Computed values

When tetragonal intermetallic U4Ir4TlIn (P4/m) is calculated with HISS (remark: doubtful: it includes the strain energy of another functional's geometry), the ΔE_mix vs. P4/mbm U2Ir2In and P4/mbm U2Ir2Tl is -29.18 meV per atom.